Simulation summary

When NiFe<sub>3</sub>P<sub>2</sub> (100) in Pmn2<sub>1</sub>, no. 31 (5.3-Å-thick slab) is calculated with PET-OMat-S (machine-learned potential), the surface energy is 1.90 J/m².
When NbO<sub>2</sub> (100) in C2/m, no. 12 (6.2-Å-thick slab) is calculated with DFT-LDA (remark: doubtful: it includes the strain energy of another functional's geometry), the surface energy is 1.71 J/m².
We ran PBE+D3 on Cd<sub>5</sub>STe<sub>4</sub> (11-20) in R3m, no. 160 (4.5-Å-thick slab) (remark: doubtful: it includes the strain energy of another functional's geometry) and found that its surface energy is 0.35 J/m².
We ran DFT (PBE) on the (110) surface of ZnO in F-43m (6.5 Å film) and found that its surface energy is 0.87 J/m².
When Bi<sub>2</sub>Ca<sub>2</sub>Sr<sub>2</sub>O (100) in Imm2, no. 44 (9.6-Å-thick slab) is calculated with DFT (PBEsol), the surface energy is 0.72 J/m².
When the (110) surface of double perovskite Cs2AgInF6 in Fm-3m (9.6 Å film) is calculated with DFT-LDA (remark: doubtful: it includes the strain energy of another functional's geometry), the surface energy is 0.44 J/m².
We ran DFT (PBE) on rock-salt YN (001) (14.7-Å-thick slab) and found that its surface energy is 0.99 J/m².
When Mn (110) in Fm-3m, no. 225 (13.5-Å-thick slab) is calculated with DFT (PBEsol) (remark: doubtful), the surface energy is 3.40 J/m².
When Al<sub>4</sub>Ni<sub>3</sub> (001) in C2/m, no. 12 (13.7-Å-thick slab) is calculated with DFT (PBE), the surface energy is 1.39 J/m².
We ran DFT (PBEsol) on the (111) surface of Cu in Fm-3m (6.2 Å film) and found that its surface energy is 1.64 J/m². Experimentally, Cu (Fm-3m) has a mean surface energy of 1.75 J/m² (in ultra high vacuum or helium).
We ran MACE-MPA-0 (machine-learned potential) on In<sub>2</sub>CO (11-20) in R3m, no. 160 (5.5-Å-thick slab) and found that its surface energy is 0.91 J/m².
When TiZrO<sub>4</sub> (110) in C2/m, no. 12 (10.9-Å-thick slab) is calculated with DFT (PBEsol), the surface energy is 0.65 J/m².